Simulation summary

According to r²SCAN+DMFT at 600 K, Sr8LaHf3V6O27 (P-31m) (double counting: following, bands: r2scan, kelvin: 600) has a relative resistivity variation (assumed scattering rate 1/τ → 0.1/τ) of 47 %.

According to r²SCAN+rVV10, Al1 Co2 Ge2 (No. 10) has a heat of formation of -0.21 eV per atom.

According to G0W0@r²SCAN, HgGa4As4Te (P1) (start: r²SCAN, carriers: electrons) has a G0W0 electron effective mass along the lightest direction of 0.05 m0, an electron effective mass m* from one-shot GW along the axis of largest mass of 0.06 m0, an assured DOS mass md* for electrons from G₀W₀ of 0.05 m0, an electron complexity factor (G0W0) of 0.9 and an assured electron Fermi-surface complexity factor Nv*K* at the G₀W₀ level of 0.9.

At the DD-r²SCANH with spin-orbit coupling level, Br8 Cs1 In5 O12 Te4 (No. 1) shows a DD-r2SCANH minimum direct gap minus fundamental gap of 0.01 eV.

According to r²SCAN, Al2 As1 Bi3 In2 (No. 35) has a heat of formation of -0.12 eV per atom.

According to GGA-PBEsol, B4 Be2 Ti4 Zn1 (No. 65) has a cell volume per atom of 10.2 Å3/atom.

According to r²SCAN, B6 Ge1 O18 Sr3 Ti2 (No. 2) has a modulus of rigidity of 57 GPa and an elastic modulus (E) of 148 GPa.

At the r²SCAN level, Hf1 S3 Sn1 (No. 148) shows a D_calc of 5.09 g/cc, a formation energy with respect to competing phases of 92 meV per atom and an atomization energy per atom of 4.90 eV per atom. Experimentally, Hf1 S3 Sn1 (orthorhombic, Pnma) has a density of 5.578 g/cm³ (calculated from X-ray cell).